Computed values

Task: estimate the r2SCAN result for GdAuSb [P6_3/mmc, #194].
Answer: formation energy from the elements -1.0 eV/atom

Q: What does r2SCAN+rVV10 give for BeGa2Te4 [I-4, #82]?
A: The cell volume per atom is 28 Å³ per atom.

Q: What does PBE give for Pd9In [Amm2, #38]?
A: The ρ_calc is 11.27 g/cm3, the energy above the lowest-energy combination of other phases is 28 meV/atom, the cohesive energy E_c is 3.73 eV/atom and the D(E_F) is 2.06 per eV per atom.

Task: estimate the r2SCAN result for Li8Cu3Sb4 [P-43m, #215] (ISPIN = 1).
Answer: cell volume per atom 17 Å³ per atom

Task: estimate the r2SCAN result for ZnTeO4 [I-4, #82].
Answer: formation energy from the elements -1.0 eV/atom

Task: estimate the r2SCAN result for SrLu2HfO6 [R3, #146].
Answer: formation energy from the elements -3.7 eV/atom

Task: estimate the PBE result for ZrPt4 [P4/m, #83].
Answer: ρ_calc 17.64 g/cm3, energy above the lowest-energy combination of other phases 23 meV/atom, cohesive energy E_c 6.50 eV/atom and D(E_F) 0.67 per eV per atom

Task: estimate the r2SCAN+rVV10 result for NaAcTl2 [Fm-3m, #225].
Answer: net spin moment 0.0 μB/atom

Task: estimate the PBE result for CrMnB [Fddd, #70].
Answer: ρ_calc 7.19 g/cm3, energy above the lowest-energy combination of other phases -7 meV/atom, cohesive energy E_c 5.15 eV/atom and D(E_F) 0.72 per eV per atom

Q: What does r2SCAN give for PaUTi [P-6m2, #187]?
A: The ρ_calc is 14.14 g/cm3, the energy above the lowest-energy combination of other phases is 18 meV/atom, the cohesive energy E_c is 5.54 eV/atom and the D(E_F) is 1.11 per eV per atom.

Q: What does r2SCAN+U give for Li4CoTiO6 [P2/m]?
A: The formation energy from the elements is -2.3 eV/atom.

Task: estimate the optB86b-vdW result for LuOCl [P4/nmm, #129].
Answer: ρ_calc 7.86 g/cm3